DFT results

DFT (r2SCAN) gives Ra₃Ca₂Si₂N₆ in C2/c a calculated E_g^dir of 1.72 eV and a calculated SOC-corrected band gap of 1.63 eV.

DFT (r2SCAN) predicts that La₃Pd₂Al₄ in C2/m has an interband imaginary permittivity ε″ at 3 eV of 10 and an interband imaginary permittivity ε″ at 5 eV of 8.5.

r2SCAN+rVV10 gives VSbS₄ in C2/m an electron effective mass m* of 0.96 m_0.

r2SCAN+rVV10 predicts that AgBiSn₂Se₄ in P2/m has a wavelength at the reflectance minimum of 440 nm and a reflectance at the dip minimum of 54 %.